Simulation summary

formula & space group & method & result \\
\hline
GaGeP & No. 31 & r²SCAN & electron density-of-states effective mass 0.98 m0; effective electron mass m$_{n}$* in the direction of lowest mass 0.22 m0; effective electron mass m$_{n}$* in the direction of largest mass 0.28 m0; vertical energy gap from the conduction band edge to the next band up 0.00 eV; hole density-of-states effective mass 0.42 m0; minimum eigenvalue of the hole effective-mass tensor 0.08 m0 \\
lutetium oxyiodide & No. 129 & r²SCAN & electron density-of-states effective mass 4.73 m0; effective electron mass m$_{n}$* in the direction of lowest mass 1.54 m0; effective electron mass m$_{n}$* in the direction of largest mass 5.14 m0; vertical energy gap from the conduction band edge to the next band up 0.00 eV; hole density-of-states effective mass 3.68 m0; minimum eigenvalue of the hole effective-mass tensor 0.47 m0 \\
CdI2-type magnesium iodide & - & r²SCAN & electron density-of-states effective mass 1.91 m0; effective electron mass m$_{n}$* in the direction of lowest mass 0.40 m0; effective electron mass m$_{n}$* in the direction of largest mass 1.26 m0; vertical energy gap from the conduction band edge to the next band up 1.63 eV; hole density-of-states effective mass (r2SCAN) 1.81 m0; minimum eigenvalue of the hole effective-mass tensor 0.53 m0 \\
ullmannite-type IrSbSe & No. 198 & r²SCAN & electron density-of-states effective mass 5.43 m0; effective electron mass m$_{n}$* in the direction of lowest mass 1.14 m0; effective electron mass m$_{n}$* in the direction of largest mass 1.14 m0; vertical energy gap from the conduction band edge to the next band up 0.08 eV; hole density-of-states effective mass 2.45 m0; minimum eigenvalue of the hole effective-mass tensor 0.45 m0 \\
WS4 & C2 & r2SCAN+D4 & electron density-of-states effective mass 1.63 m0; hole density-of-states effective mass 1.93 m0; minimum energy spacing between the highest and second-highest valence bands near the band edge 0.31 eV; largest principal effective mass of holes 19.79 m0; splitting between the top two valence bands at the VBM 0.35 eV \\
Zn2SeCl2 & C2 & r2SCAN+rVV10 & electron density-of-states effective mass 0.31 m0; effective electron mass m$_{n}$* in the direction of lowest mass 0.27 m0; effective electron mass m$_{n}$* in the direction of largest mass 0.47 m0; vertical energy gap from the conduction band edge to the next band up 1.11 eV; hole density-of-states effective mass 5.81 m0; minimum eigenvalue of the hole effective-mass tensor 0.58 m0 \\
NaLi$_{4}$ReO$_{6}$ & No. 5 & r²SCAN & electron density-of-states effective mass 3.64 m0; effective electron mass m$_{n}$* in the direction of lowest mass 2.07 m0; effective electron mass m$_{n}$* in the direction of largest mass 3.40 m0; vertical energy gap from the conduction band edge to the next band up 0.36 eV; hole density-of-states effective mass 10.50 m0; minimum eigenvalue of the hole effective-mass tensor 2.69 m0 \\
silicon diiodide & No. 164 & r2SCAN+D4 & electron density-of-states effective mass 0.45 m0; smallest splitting between the lowest and next conduction bands near the conduction band minimum 0.36 eV; effective electron mass m$_{n}$* in the direction of lowest mass 0.25 m0; effective electron mass m$_{n}$* in the direction of largest mass 1.84 m0; vertical energy gap from the conduction band edge to the next band up 0.42 eV; hole density-of-states effective mass 5.13 m0 \\
zinc blende cobalt(II) oxide & No. 216 & r²SCAN & electron density-of-states effective mass 0.43 m0; effective electron mass m$_{n}$* in the direction of lowest mass 0.44 m0; effective electron mass m$_{n}$* in the direction of largest mass 0.44 m0; vertical energy gap from the conduction band edge to the next band up 0.64 eV; hole density-of-states effective mass 8.38 m0; minimum eigenvalue of the hole effective-mass tensor 3.32 m0 \\
Pb$_{2}$HgBr$_{6}$ & No. 148 & r²SCAN & electron density-of-states effective mass 3.75 m0; effective electron mass m$_{n}$* in the direction of lowest mass 1.99 m0; effective electron mass m$_{n}$* in the direction of largest mass 5.65 m0; vertical energy gap from the conduction band edge to the next band up 1.07 eV; hole density-of-states effective mass 7.21 m0; minimum eigenvalue of the hole effective-mass tensor 2.03 m0 \\
NbSe$_{2}$Br$_{2}$ & No. 12 & r²SCAN & electron density-of-states effective mass 4.86 m0; effective electron mass m$_{n}$* in the direction of lowest mass 0.27 m0; effective electron mass m$_{n}$* in the direction of largest mass 7.71 m0; vertical energy gap from the conduction band edge to the next band up 1.00 eV; hole density-of-states effective mass 3.30 m0; minimum eigenvalue of the hole effective-mass tensor 0.91 m0 \\
2H-CuScO2 & P63/mmc & r²SCAN & electron density-of-states effective mass 2.27 m0; effective electron mass m$_{n}$* in the direction of lowest mass 1.08 m0; effective electron mass m$_{n}$* in the direction of largest mass 1.20 m0; vertical energy gap from the conduction band edge to the next band up 0.69 eV; hole density-of-states effective mass 19.39 m0; minimum eigenvalue of the hole effective-mass tensor 2.38 m0 \\
Cd5Se4I2 & P-4m2 & r²SCAN & electron density-of-states effective mass 0.17 m0; effective electron mass m$_{n}$* in the direction of lowest mass 0.16 m0; effective electron mass m$_{n}$* in the direction of largest mass 0.22 m0; vertical energy gap from the conduction band edge to the next band up 1.30 eV; hole density-of-states effective mass 2.29 m0; minimum eigenvalue of the hole effective-mass tensor 1.06 m0 \\
Ba$_{2}$Cd(BO$_{3}$)$_{2}$ & No. 12 & r²SCAN & electron density-of-states effective mass 0.48 m0; effective electron mass m$_{n}$* in the direction of lowest mass 0.39 m0; effective electron mass m$_{n}$* in the direction of largest mass 0.63 m0; vertical energy gap from the conduction band edge to the next band up 1.10 eV; hole density-of-states effective mass 2.60 m0; minimum eigenvalue of the hole effective-mass tensor 0.74 m0 \\
thallium oxychloride & No. 59 & r²SCAN & electron density-of-states effective mass 0.28 m0; effective electron mass m$_{n}$* in the direction of lowest mass 0.23 m0; effective electron mass m$_{n}$* in the direction of largest mass 0.35 m0; vertical energy gap from the conduction band edge to the next band up 2.46 eV; hole density-of-states effective mass 6.97 m0; minimum eigenvalue of the hole effective-mass tensor 0.91 m0 \\
CaZrNI$_{3}$ & No. 14 & r2SCAN+rVV10 & electron density-of-states effective mass 0.66 m0; effective electron mass m$_{n}$* in the direction of lowest mass 0.29 m0; vertical energy gap from the conduction band edge to the next band up 1.55 eV; hole density-of-states effective mass 1.57 m0; minimum eigenvalue of the hole effective-mass tensor 1.09 m0; splitting between the top two valence bands at the VBM 0.08 eV \\
Ba$_{2}$HfPoO$_{6}$ & No. 148 & r²SCAN & electron density-of-states effective mass 1.82 m0; effective electron mass m$_{n}$* in the direction of lowest mass 0.53 m0; effective electron mass m$_{n}$* in the direction of largest mass 0.64 m0; vertical energy gap from the conduction band edge to the next band up 0.25 eV; hole density-of-states effective mass 0.70 m0; minimum eigenvalue of the hole effective-mass tensor 0.46 m0 \\
Cs$_{3}$TlCl$_{4}$ & No. 42 & r²SCAN & electron density-of-states effective mass 2.084 m0; effective electron mass m$_{n}$* in the direction of lowest mass 0.742 m0; effective electron mass m$_{n}$* in the direction of largest mass 23.416 m0; vertical energy gap from the conduction band edge to the next band up 0.12 eV; hole density-of-states effective mass 1.957 m0; minimum eigenvalue of the hole effective-mass tensor 0.919 m0 \\
BaPtBr$_{6}$ & No. 216 & r2SCAN+rVV10 & electron density-of-states effective mass 0.84 m0; effective electron mass m$_{n}$* in the direction of lowest mass 0.42 m0; effective electron mass m$_{n}$* in the direction of largest mass 0.42 m0; vertical energy gap from the conduction band edge to the next band up 1.47 eV; hole density-of-states effective mass 5.51 m0; minimum eigenvalue of the hole effective-mass tensor 1.44 m0 \\
Ac$_{2}$MgGeO$_{6}$ & No. 225 & r²SCAN & electron density-of-states effective mass 0.74 m0; effective electron mass m$_{n}$* in the direction of lowest mass 0.47 m0; effective electron mass m$_{n}$* in the direction of largest mass 0.47 m0; vertical energy gap from the conduction band edge to the next band up 0.00 eV; hole density-of-states effective mass 12.53 m0; minimum eigenvalue of the hole effective-mass tensor 1.89 m0 \\
CrSBr & P42/mmc & r2SCAN+rVV10 & electron density-of-states effective mass 0.36 m0; effective electron mass m$_{n}$* in the direction of lowest mass 0.09 m0; effective electron mass m$_{n}$* in the direction of largest mass 1.85 m0; vertical energy gap from the conduction band edge to the next band up 0.30 eV; hole density-of-states effective mass 1.18 m0; minimum eigenvalue of the hole effective-mass tensor 0.37 m0 \\
CdNiBr$_{4}$ & No. 166 & r2SCAN+rVV10 & electron density-of-states effective mass 4.98 m0; effective electron mass m$_{n}$* in the direction of lowest mass 1.78 m0; effective electron mass m$_{n}$* in the direction of largest mass 27.77 m0; vertical energy gap from the conduction band edge to the next band up 0.36 eV; hole density-of-states effective mass 3.66 m0; minimum eigenvalue of the hole effective-mass tensor 1.63 m0 \\
ordered Ba$_{0.5}$Sr$_{0.5}$Cu$_{2}$O$_{2}$ & No. 119 & r²SCAN & electron density-of-states effective mass 0.43 m0; effective electron mass m$_{n}$* in the direction of lowest mass 0.32 m0; effective electron mass m$_{n}$* in the direction of largest mass 0.84 m0; vertical energy gap from the conduction band edge to the next band up 0.30 eV; hole density-of-states effective mass 8.27 m0; minimum eigenvalue of the hole effective-mass tensor 2.96 m0 \\
KSnSb & No. 160 & r2SCAN+rVV10 & electron density-of-states effective mass 0.96 m0; effective electron mass m$_{n}$* in the direction of lowest mass 0.22 m0; effective electron mass m$_{n}$* in the direction of largest mass 0.46 m0; vertical energy gap from the conduction band edge to the next band up 1.75 eV; hole density-of-states effective mass 1.25 m0; minimum eigenvalue of the hole effective-mass tensor 0.13 m0 \\